{"formula": "In₂Zn₃Se₆", "sg": "R3", "case": "Br-on-Se substitution (site 1 of 4), site fraction 1/18", "xc": "DFT (r2SCAN)", "ΔE_sub [eV]": 1.1}
{"formula": "Cu₂ScO₄", "sg": "I4₁/a", "case": "neutral O vacancy, 28-atom supercell, referenced to the pure elements", "xc": "DFT (PBEsol)", "remark": "doubtful", "defect formation enthalpy ΔH_f [eV]": 1.9}
{"formula": "SnNbS₂Se₂", "sg": "P3̄m1", "xc": "rVV10", "average DOS within approximately ±0.4 eV of the Fermi level [states/eV per atom]": 0.354}
{"formula": "ZrScPSe", "sg": "R3m", "xc": "r²SCAN+rVV10", "volume per atom [Å³ per atom]": 20}
{"formula": "AuBO₂", "sg": "C2/c", "xc": "rev-vdW-DF2", "volume per atom [Å³ per atom]": 13}
{"formula": "Zn₂Ag₉Sr₃", "sg": "Immm", "xc": "PET-OMAD-S (machine-learned potential)", "G_H [GPa]": 18.97, "E_Hill [GPa]": 51.45, "Poisson's ratio from the Hill-averaged bulk and shear moduli": 0.356}
{"formula": "Zn₂Hg₃Te₅", "sg": "Cm", "case": "Bi-on-Te substitution (site 4 of 5), site fraction 1/15", "xc": "DFT (PBEsol)", "ΔE_sub [eV]": 1.4}
{"formula": "Sc5As4Se", "sg": "C2/m", "case": "Bi substituting for As (site 2 of 2), 1 in 12", "xc": "AM05", "average DOS within approximately ±0.4 eV of the Fermi level [states/eV per atom]": 0.249}
{"formula": "Al₂AgV(110) surface", "sg": "P4/mmm", "case": "9.7 Å thick film", "xc": "DFT (r2SCAN)", "mean distance to the closest neighbouring atom [angstrom]": 2.684, "film thickness measured between the outermost atomic centers [angstrom]": 7.980, "min. internuclear distance [angstrom]": 2.586}
{"formula": "Au₂NiSb₆", "sg": "P3̄1m", "xc": "DFT (r2SCAN)", "unit-cell edge length a [angstrom]": 6.862, "lattice constant c [angstrom]": 5.465}
{"formula": "monoclinic Pt₃Si", "case": "Ir-on-Pt substitution (site 2 of 3), site fraction 1/24", "xc": "DFT (r2SCAN)", "average DOS within approximately ±0.4 eV of the Fermi level [states/eV per atom]": 0.351}
{"formula": "Al₂CuPt₂Ti(110) surface", "sg": "P2/m", "case": "3.8 Å thick film", "xc": "HSEsol", "E_vac − E_F [eV]": 4.3}
{"formula": "NbAu", "sg": "Cmme", "case": "(100) surface, 3.6 Å film", "xc": "HSEsol+SOC", "average DOS within approximately ±0.2 eV of the Fermi level [states/eV per atom]": 0.510}
{"formula": "tristrontium aluminate", "sg": "I4/mmm", "xc": "r²SCAN+D4", "electron effective mass m* [m0]": 0.62}
{"formula": "AlIrNbLi(110) surface", "sg": "F4̄3m", "case": "8.6 Å thick film", "xc": "r²SCAN+SOC", "E_vac − E_F [eV]": 3.6}
{"formula": "UGe₃(111) surface", "sg": "Pm3̄m", "case": "7.2 Å thick film", "xc": "PBEsol+SOC", "average DOS within approximately ±0.2 eV of the Fermi level [states/eV per atom]": 1.869}